{"formula": "cobalt aluminide (CoAl)", "sg": "Pm-3m, No. 221", "case": "He trapped at a vacancy of Co", "xc": "PBEsol on rescaled r2SCAN geometries", "remark": "not checked against measurements; run without spin, though r2SCAN would give the crystal moments", "log10 of the vacancy concentration per host atom required to trap 50% of the He at 100 °C": -47.2, "log10 of the vacancy concentration per host atom required to trap 50% of the He at 400 °C": -26.1, "log10 of the vacancy concentration per host atom required to trap 50% of the He at 800 °C": -16.3}